Simulation summary

1. AlGe2TaO6 (space group P4/mmm, No. 123), at 5 GPa: CHGNet 0.3.0 (machine-learned potential) volume 11.5 Å³ per atom
2. Ta3Al5 (space group Pmmm): PET-OMAD-S (machine-learned potential) shear modulus (Hill average) 85.58 GPa, Young's modulus (Hill average) 214.1 GPa
3. Mg2CdZnO4 (space group P4mm): SevenNet-l3i5 (machine-learned potential) shear modulus (Hill average) 46.76 GPa, Young's modulus (Hill average) 125.2 GPa, elastic constant C11 256.3 GPa, elastic constant C12 90.37 GPa, elastic constant C13 116.5 GPa, elastic constant C33 116.5 GPa
4. AgCrO2 (space group C2/m): PBEsol calculated band gap 0.71 eV [measured: AgCrO2 (R-3m): band gap 1.68 eV]